First-principles data

amorphous In-Ga oxide (In:Ga = 1:5), Ga atom (bonded to 5 O; 2.42 Å from the defect) at interstitial H (charge -1; as H on metal; nearest metals Ga at 1.6 Å, Ga at 2.3 Å, Ga at 2.4 Å, Ga at 2.9 Å and In at 3.2 Å) by r²SCAN (remark: such values missed their lab check; a learned potential made the glass; usually not the lowest form at this charge) => quadrupole interaction constant C_Q of the ⁷¹Ga nucleus 20.5 MHz, electric field gradient asymmetry parameter 0.27
gallium zinc oxide (amorphous, 5 Ga per 1 Zn), Ga atom (bonded to 5 O; 2.77 Å from the defect) at an O vacancy holding two H (charge +2; as one H on metal and a hydroxyl; the missing O was bonded to 3 Ga; nearest metals Ga at 1.8 Å, Ga at 1.8 Å, Ga at 2.5 Å, Ga at 3.3 Å and Ga at 3.4 Å) by r²SCAN (remark: such values missed their lab check; a learned potential made the glass) => quadrupole interaction constant C_Q of the ⁷¹Ga nucleus 22.4 MHz, electric field gradient asymmetry parameter 0.65
gallium zinc oxide (amorphous, 2 Ga per 1 Zn), Ga atom (neighbours O at 1.85, 1.86 and 1.91 Å; H at 1.54 Å; nearest metal Zn at 3.04 Å; 1.54 Å from the defect) at interstitial H (charge -1; as H on metal; nearest metals Ga at 1.5 Å, Zn at 2.2 Å, Ga at 2.7 Å, Ga at 3.2 Å and Zn at 3.7 Å) by LAK on r2SCAN geometries (remark: such values missed their lab check; a learned potential made the glass; usually not the lowest form at this charge; the sign means little, as η is near 1) => quadrupole interaction constant C_Q of the ⁷¹Ga nucleus 26.6 MHz, electric field gradient asymmetry parameter 0.97